Task: estimate the PBEsol on HSE06 geometries result for a vacancy of Ge next to interstitial F in diamond-cubic Ge (space group Fd-3m) (at the measured lattice, charge -2, spin 1/2, about C1 symmetry, nucleus: Ge with 4 Ge at 2.46 to 2.49 Å, 4.26 Å from the atom with the most spin) (remark: probably depends on the cell's size; sensitive to the k-mesh; the isotropic part lacks core polarization).
Answer: isotropic ⁷³Ge hyperfine coupling a -9.29 MHz and axial ⁷³Ge hyperfine coupling b (A∥ = a + 2b) -1.65 MHz

Task: estimate the DD-PBE0 on HSE06 geometries result for a vacancy on the Ge sublattice in rutile GeO2 (charge 0, spin 1, about Cs symmetry, nucleus: Ge with 6 O at 1.78 to 2.13 Å, 2.83 Å from the atom with the most spin) (remark: a lower, rearranged state exists; the state is in doubt; the ground state is unsure; the isotropic part lacks core polarization).
Answer: isotropic ⁷³Ge hyperfine coupling a 0.52 MHz and axial ⁷³Ge hyperfine coupling b (A∥ = a + 2b) -0.55 MHz

Task: estimate the r²SCAN on HSE06 geometries result for a vacancy of Ge in zinc-blende SiGe (space group F-43m) (an ordered alloy, charge -1, spin 1/2, about Cs symmetry, nucleus: Ge with 4 Si at 2.40 to 2.47 Å, 5.62 Å from the atom with the most spin) (remark: a lower, rearranged state exists; the state is in doubt; the ground state is unsure; the isotropic part lacks core polarization).
Answer: isotropic ⁷³Ge hyperfine coupling a -24.8 MHz and axial ⁷³Ge hyperfine coupling b (A∥ = a + 2b) -2.82 MHz

Q: What does DD-PBE0 on HSE06 geometries give for Ge on N's site in beta-Si3N4 (space group P63/m) (charge +2, spin 1/2, on the N site with 3 Si at a mean 1.73 Å, about C1 symmetry, nucleus: Ge with 1 N at 2.07 Å and 3 Si at 2.23 to 2.35 Å, part of the defect and with the most spin) (remark: this charge is never the stable one; the isotropic part lacks core polarization)?
A: The isotropic ⁷³Ge hyperfine coupling a is 31.2 MHz and the axial ⁷³Ge hyperfine coupling b (A∥ = a + 2b) is -27.2 MHz.